CsKH2I4 (I422)
functional: r²SCAN
average electron effective mass: 0.72 m_e